Calculated properties

With r2SCAN meta-GGA, we obtain for TaW5 in C2/m (remark: metallic, and in good metals electrons carry most of the heat) a bulk over shear modulus of 2.10, a longitudinal sound speed of 5.11 km/s, a transverse sound speed of 2.76 km/s, a mean sound speed of 3.08 km/s, a Debye temperature of 362 K and a minimum lattice thermal conductivity of 0.92 W/(m K).
Calculations on tetragonal Sr2SeF2 in I4/mmm with r2SCAN meta-GGA yield a bulk over shear modulus of 2.16, a longitudinal sound speed of 4.36 km/s, a transverse sound speed of 2.33 km/s, a mean sound speed of 2.60 km/s, a Debye temperature of 283 K and a minimum lattice thermal conductivity of 0.67 W/(m K).
Calculations on tetragonal Y3Co4B4C3 in I4/mmm with r2SCAN meta-GGA (remark: metallic, and in good metals electrons carry most of the heat) yield a bulk over shear modulus of 1.93, a longitudinal sound speed of 6.96 km/s, a transverse sound speed of 3.85 km/s, a mean sound speed of 4.29 km/s, a Debye temperature of 566 K and a minimum lattice thermal conductivity of 1.6 W/(m K).
With r2SCAN meta-GGA, we obtain for rhombohedral CoNi3Cu in R3m (remark: metallic, and in good metals electrons carry most of the heat) a bulk over shear modulus of 2.25, a longitudinal sound speed of 6.01 km/s, a transverse sound speed of 3.17 km/s, a mean sound speed of 3.55 km/s, a Debye temperature of 479 K and a minimum lattice thermal conductivity of 1.4 W/(m K).
With r2SCAN meta-GGA, we obtain for rhombohedral Ca2BiZrO6 in R3 a bulk over shear modulus of 2.18, a longitudinal sound speed of 6.11 km/s, a transverse sound speed of 3.26 km/s, a mean sound speed of 3.64 km/s, a Debye temperature of 449 K and a minimum lattice thermal conductivity of 1.2 W/(m K).
With r2SCAN meta-GGA, we obtain for CaYPt4Si4 in P4mm (remark: metallic, and in good metals electrons carry most of the heat) a bulk over shear modulus of 4.31, a longitudinal sound speed of 4.50 km/s, a transverse sound speed of 1.89 km/s, a mean sound speed of 2.14 km/s, a Debye temperature of 246 K and a minimum lattice thermal conductivity of 0.69 W/(m K).
Calculations on monoclinic CaAuScSe3 in P2_1/m with r2SCAN meta-GGA yield a bulk over shear modulus of 2.35, a longitudinal sound speed of 3.72 km/s, a transverse sound speed of 1.94 km/s, a mean sound speed of 2.17 km/s, a Debye temperature of 228 K and a minimum lattice thermal conductivity of 0.53 W/(m K).
Calculations on HfSnS4 in P2/m with r2SCAN+rVV10 yield a bulk over shear modulus of 1.61, a longitudinal sound speed of 3.57 km/s, a transverse sound speed of 2.08 km/s, a mean sound speed of 2.31 km/s, a Debye temperature of 242 K and a minimum lattice thermal conductivity of 0.53 W/(m K).
With r2SCAN meta-GGA, we obtain for EuPt4In in F-43m (remark: metallic, and in good metals electrons carry most of the heat) a bulk over shear modulus of 2.86, a longitudinal sound speed of 3.88 km/s, a transverse sound speed of 1.89 km/s, a mean sound speed of 2.13 km/s, a Debye temperature of 239 K and a minimum lattice thermal conductivity of 0.61 W/(m K).
With r2SCAN meta-GGA, we obtain for Sr2CeIrO6 in P21/c a bulk over shear modulus of 2.82, a longitudinal sound speed of 5.60 km/s, a transverse sound speed of 2.75 km/s, a mean sound speed of 3.09 km/s, a Debye temperature of 381 K and a minimum lattice thermal conductivity of 1.1 W/(m K).
With r2SCAN meta-GGA, we obtain for tetragonal NbCuSi in P4/nmm (remark: metallic, and in good metals electrons carry most of the heat) a bulk over shear modulus of 1.79, a longitudinal sound speed of 6.80 km/s, a transverse sound speed of 3.85 km/s, a mean sound speed of 4.28 km/s, a Debye temperature of 529 K and a minimum lattice thermal conductivity of 1.4 W/(m K).
Calculations on monoclinic Sr2Sn(OH)8 in P2_1/c with r2SCAN+rVV10 yield a bulk over shear modulus of 2.87, a longitudinal sound speed of 4.76 km/s, a transverse sound speed of 2.32 km/s, a mean sound speed of 2.61 km/s, a Debye temperature of 360 K and a minimum lattice thermal conductivity of 1.1 W/(m K).